DFT results

Task: estimate the r²SCAN result for Si at the coincidence interface of Cu(111) with Al-terminated wurtzite AlN(0001) (substituting for Cu 1.3 Å from the interface plane, one solute atom per 0.72 nm², matched at 13:9 surface cells, rotated by 13.9°, AlN strained by -2.2% and -2.2%) (remark: not checked against measurements; an idealized interface, with no sites tried inside the AlN).
Answer: energy of the segregated solute minus that of the solute on a substitutional site in bulk Cu -0.29 eV

Task: estimate the r²SCAN molecular dynamics result for the recoil ejection of MoF2 from the surface of F/Mo(110) at a coverage of 4.8 atoms/nm² (kick along the outward normal to the group MoF2 as a whole with ligands that it shared with its neighbours, which has 10 Mo-Mo and 4 F-Mo bonds to the surface and whose Mo lies 1.37 Å below the highest atom, 0.84 nm² cell at 0 K) (remark: not checked against measurements).
Answer: estimated outward kinetic energy of the ejected MoF2 after a recoil of 10.04 eV 0.61 eV and estimated outward kinetic energy of the ejected MoF2 after a recoil of 15.35 eV 6.07 eV

Task: estimate the HSE06 result for Sc substituting for Hf next to the H interstitial in HfZrO4 in Pc (polar orthorhombic phase, Hf and Zr in alternate (001) planes, charge -1, spin 1/2, about C1 symmetry, nucleus: Zr with 7 O at 2.05 to 2.25 Å, 3.54 Å from the atom with the most spin) (remark: hardly checked against measurements for such a metal; this charge is never the stable one; much of the isotropic part may be the PAW potential's error; the isotropic part is numerically unsure by about 3 MHz; the orbital term is left out, and may be large; the isotropic part lacks core polarization).
Answer: zirconium-91 principal hyperfine coupling (smallest in magnitude) -11.5 MHz, ⁹¹Zr principal hyperfine coupling constant of intermediate magnitude -13.5 MHz and zirconium-91 principal hyperfine coupling (largest in magnitude) -15.1 MHz

Task: estimate the HSE06 result for a Si vacancy with added H near the interface of HfSiO4 on Si(001) (3.1 Å into the Si from interface 1, the upper (001) face of Si against HfSiO4) (remark: one site in one model).
Answer: net spin magnetic moment in charge state 0 1 μ_B, length of the shortest bond formed by the H atom, with Si, charge state 0 1.508 Å, IAO atomic charge of H for the defect in charge state 0 -0.09 e and max. Hirshfeld spin per atom (Si, q = 0) 0.45 μ_B

Task: estimate the r²SCAN result for As impurity at the coincidence-matched Cu(111)/Ta(110) (bcc) heterointerface (one impurity atom per 0.78 nm², near-coincidence match of 14:10 surface cells, in-plane rotation 10.2°, misfit accommodated by straining the tantalum 3.1% and -2.7%) (remark: not checked against measurements; an idealized interface, with no sites tried inside the Ta; the conductor would break within itself first).
Answer: solute energy on the Ta cleavage surface minus that on a substitutional site in bulk Cu (negative means segregation) -2.55 eV

Task: estimate the BEEF-vdW on rev-vdW-DF2 geometries result for an ordered monolayer of the phosphonic acid C18H39O3P (R-PO(OH)2 → RPO3H* + ½ H2, R = octadecyl) on bare Ru(0001) (3.97 molecules per nm², 1 per cell) (remark: not checked against measurements).
Answer: reaction energy per molecule relative to the uncoated surface and gas-phase molecules (negative = favorable) -2.65 eV and φ (uncoated substrate) 5.23 eV

Q: What does HSE06-D3(BJ)//r²SCAN+rVV10 give for the reaction AsH2C(CH3)3(g) → AsHC(CH3)3* + H* (dissociative adsorption; AsHC(CH3)3 goes to the Ga atom and H to the As atom) at two bonded surface atoms (bare Ga and bare As) on clean GaAs (110) facet (in-plane supercell area 1.35 nm²) (remark: not checked against measurements)?
A: The E_ads of the unreacted molecule (negative = bound) is -1.26 eV and the reaction energy relative to the separated reactants is -1.06 eV.

Q: What does HSE06 give for Re on Si's site in zinc-blende SiGe in F-43m (an ordered alloy, charge 0, spin 1/2, about D2d symmetry, nucleus: Re with 4 Ge at 2.42 to 2.43 Å, part of the defect and with the most spin) (remark: transition-metal guests' couplings missed their lab check; the orbital term is left out, and may be large)?
A: The anisotropic ¹⁸⁷Re hyperfine constant b (A∥ = a + 2b) is -167 MHz.

Task: estimate the r²SCAN+rVV10 result for a Mo vacancy near the interface of amorphous SiO2 on monolayer MoS2 (3.1 Å into the monolayer MoS2 from interface 1, at a site bonded to 6 S) (remark: one site in one model; one charge is only metastable; a broken-symmetry spin state; the same calculation in HSE06 missed its lab check).
Answer: +1/0 transition energy above the valence-band top of single-layer MoS2 -0.15 eV

Q: What does LAK on r²SCAN geometries give for an O atom (bonded to 1 In and 3 Zn; 2.80 Å from the defect) at an O vacancy holding two H (charge 0; as two H on metals; the missing O was bonded to 1 Ga and 3 Zn; nearest metals Zn at 1.7 Å, Zn at 2.0 Å, Ga at 2.3 Å, Zn at 2.9 Å and Ga at 3.2 Å) in amorphous InGaZnO_x (In/Ga/Zn molar ratio 1/3/2) (remark: such values missed their lab check; a learned potential made the glass)?
A: The ¹⁷O quadrupolar coupling constant C_Q is -2.87 MHz.

Task: estimate the r²SCAN result for Ti substituting for Hf next to the H interstitial in polar orthorhombic HfO2 in Pca2_1 (charge +2, C1 symmetry, local vibrational mode: the highest of 3, mainly a stretch of O-H).
Answer: KE(defect H)/KE(mode) 0.94 and mode kinetic energy fraction on O at 0.97 Å from the defect's H 0.06

Q: What does HSE06 on r²SCAN geometries give for an O atom (bonded to 2 Ga and 2 Zn; 3.81 Å from the defect) at interstitial H (charge -1; as a hydroxyl; nearest metals Zn at 2.3 Å, Zn at 2.4 Å, Ga at 2.6 Å, Zn at 2.8 Å and Ga at 3.1 Å) in amorphous InGaZnO_x (In/Ga/Zn molar ratio 1/2/1) (remark: such values missed their lab check; a learned potential made the glass; metals trap two of the electrons, and in HSE06 such forms are almost never as stable as charge +1; the sign means little, as η is near 1)?
A: The ¹⁷O quadrupolar coupling constant C_Q is 2.25 MHz.